Calculated properties

compound, symmetry, system, theory, remark, result
gas-phase reaction SbH2(OtBu) → SbH2 + OtBu, -, -, PBE0-D3(BJ), not checked against measurements, "bond dissociation enthalpy, ΔH_298 254.7 kJ mol⁻¹; entropy of reaction, ΔS_rxn (T = 298 K, P = 1 bar) 166 J/(mol K)"
zincblende BP, -, "oxygen at the phosphorus position (OP), neutral charge state with 1 unpaired electron", DFT-PBEsol, "from a small supercell, whose images affect the defect strongly", minimum principal value of the onsite force-constant tensor Φ_ii of the oxygen atom 7.8 eV/Å²; O self-force constant in the principal direction of intermediate stiffness 14.7 eV/Å²; largest eigenvalue of the on-site force-constant matrix of O 14.7 eV/Å²
ZnInGaO4, R3m, "Mg on Zn's site, ordered model, neutral", DFT-HSE06, -, minimum principal value of the onsite force-constant tensor Φ_ii of the magnesium atom 10.5 eV/Å²; Mg self-force constant in the principal direction of intermediate stiffness 13.1 eV/Å²; largest eigenvalue of the on-site force-constant matrix of Mg 13.1 eV/Å²
"aqueous Si(OSiH3)(OH)2-OH + HF reaction (Si–O cleavage, SiO2 cluster model)", -, "explicit solvation by 3 further H2O, 1 mol dm⁻³ etchant, by an associative mechanism", PBE0-D3(BJ)/SMD//B3LYP-D4, this method missed its lab check, "free energy of activation ΔG_act (25 °C, max. rise from reactants or any prior minimum) 56.0 kJ mol⁻¹; log10 k (Eyring, per bond, k in s⁻¹, 25 °C, 1 M etchant) 3.0"
the aqueous equilibrium [NbOF(OH)3(H2O)]⁻ + HF ⇌ [NbOF2(OH)2(H2O)]⁻ + H2O, -, -, ωB97M-V/C-PCM//B3LYP-D4 with no outer waters, "not checked against measurements, and ωB97M-V/SMD's mean absolute error on binding constants is 8.1 log units", log_10 K (25 °C) 10.4
4H-SiC, -, "carbon interstitial (C(i)), 4H polytype, charge 0, Cs symmetry, local vibrational mode: the highest of 4, mainly a stretch of C-C", HSE06 at r2SCAN's lattice, the ground state's spin is unsure, wave number within the harmonic approximation 1494 cm-1
clean Mo(110), -, "reaction OMe* + H* → MeOH (ligand's removal by adsorbed hydrogen; following MeOH → OMe* + H*), periodic surface cell, 1.12 nm²", rev-vdW-DF2//r2SCAN+rVV10, not checked against measurements, "activation energy 1.82 eV; reverse barrier height with respect to the products in their adsorbed state 0.22 eV; E_a,overall incl. desorption (largest energy increase from any state to a later one) 2.42 eV"
Si substituting for Mo at the coincidence interface of tetragonal MoSi2(110) with two sheets of graphene, -, "most stable site, one antisite atom per 0.71 nm², matched at 4:13 surface cells, rotated by 13.9°, graphene strained by 2.1% and 1.8%", r2SCAN+rVV10, "an idealized interface, with no sites tried inside the graphene", d_min(Si-Si) from the antisite atom 2.51 Å; Si antisite to nearest Mo separation 3.02 Å; AIM charge of the Si antisite -0.19 e; atomic volume of the Si antisite from Voronoi tessellation 16.9 Å3
amorphous Ta2O5 with 4.7 OH/nm², -, "reaction O-H* + MoO2Cl2 → O-MoO2Cl* + HCl at a full inhibitor layer of (dimethylamino)trimethylsilane (bound by SiMe3(NMe2) + H* → SiC3H9* + C2H7N; 3.9 per nm²), less one molecule per cell,, lateral cell area 1.27 nm², under 10 Pa of gas", transition-state theory on optB88-vdW//r2SCAN+rVV10, not checked against measurements; one patch of a glass that a learned potential made; the slab has a lower form; with estimated vibrations, "Arrhenius E_a of the reaction from the adsorbed state at 400 °C 0.86 eV; log10 of the first-order rate constant for reaction of the adsorbed species, in s⁻¹, at 400 °C 6.8; decadic logarithm of the reverse reaction rate constant, k in s⁻¹, at 400 °C 8.9; log10 of the reactive uptake coefficient at 400 °C -4.7"
"β-Si3N4(0001) with mixed OH/NH termination (6.0 and 6.0 groups per nm², respectively)", -, "reaction O-H* + HfCp2Cl2 → O-Hf(C5H5)2Cl* + HCl (HfCp2Cl2 = dichlorobis(cyclopentadienyl)hafnium), lateral cell area 1.50 nm², under 10 Pa of gas", transition-state theory on HSE06-D3(BJ)//r2SCAN+rVV10, not checked against measurements; the slab has a lower form, activation energy from the local Arrhenius slope for gaseous product desorption at 250 °C 0.32 eV; log10 of the desorption rate constant of the gaseous product in s⁻¹ at 250 °C 12.0
AlH(EtCp) adsorbed on Al-terminated RuAl(100), -, -, r2SCAN+rVV10//rev-vdW-DF2, the same calculation in rev-vdW-DF2 missed its lab check, formation energy w.r.t. Al(s) + CH4(g) + H2(g) 6.89 eV
clean W(110), -, "reaction [C3H7O]* + HfCp(NMe2)3 → NMe2* + [C3H7O]Hf(C5H5)(NMe2)2 (HfCp(NMe2)3 = (cyclopentadienyl)tris(dimethylamido)hafnium) at a full inhibitor layer of isopropanol (bound by iPrOH → C3H7O* + ½ H2; 4.0 per nm²), less one molecule per cell,, lateral cell area 1.48 nm², under 10 Pa of gas", transition-state theory on optB88-vdW//r2SCAN+rVV10, "not checked against measurements; from a constrained structure, not a true saddle; the top may be a constrained point on the way into the layer; with estimated vibrations", "log10 of the first-order rate constant for reaction of the adsorbed species, in s⁻¹, at 250 °C -1.4"